Q: What does r²SCAN give for FePt₂Au (R3̄m, No. 166)?
A: The formation energy per atom is -0.15 eV/atom.

Q: What does r²SCAN give for Pb₂FeIrO₈ (Cmmm, No. 65)?
A: The formation energy per atom is -1.02 eV/atom.

Task: estimate the r2SCAN+rVV10 result for Hf₄Bi₃S (Pmmn, No. 59).
Answer: formation energy per atom -0.57 eV/atom

Task: estimate the r²SCAN result for Ba₂Pd (I4₁/amd, No. 141).
Answer: formation energy per atom -0.43 eV/atom

Q: What does r2SCAN+rVV10 give for Y₈GeAs₃Te₃ (R3̄m, No. 166)?
A: The formation energy per atom is -1.53 eV/atom.

Q: What does r²SCAN give for K₄ThPa₃O₁₂ (Im3̄m, No. 229)?
A: The formation energy per atom is -3.22 eV/atom.

Q: What does r2SCAN+rVV10 give for Cs4CdCl6 (R-3c)?
A: The formation energy per atom is -2.12 eV/atom.

Task: estimate the r²SCAN result for GdSc(BO₃)₂ (R3̄, No. 148).
Answer: formation energy per atom -3.28 eV/atom

Task: estimate the r²SCAN result for Zr₅PdBi₃ (P6₃/mcm, No. 193).
Answer: formation energy per atom -0.55 eV/atom

Q: What does r²SCAN give for Sc₂Cu₃Al₅ (Cmc2₁, No. 36)?
A: The formation energy per atom is -0.43 eV/atom.

Task: estimate the r²SCAN result for Mg₃Mn₂Ga (Fd3̄m, No. 227).
Answer: formation energy per atom -0.13 eV/atom

Q: What does r²SCAN give for Zr₃Ag₂Zn₄ (P3̄m1, No. 164)?
A: The formation energy per atom is -0.18 eV/atom.

Q: What does r2SCAN+rVV10 give for Sr₄AsPCl₂ (P2/m, No. 10)?
A: The formation energy per atom is -1.98 eV/atom.

Q: What does r²SCAN give for Rb₄PbO₃ (Pbca, No. 61)?
A: The formation energy per atom is -1.31 eV/atom.

Q: What does r²SCAN give for SrAuScSe₃ (Cmcm, No. 63)?
A: The formation energy per atom is -1.54 eV/atom.

Task: estimate the r²SCAN result for LaPd₁₀Pt₂ (Fmmm, No. 69).
Answer: formation energy per atom -0.29 eV/atom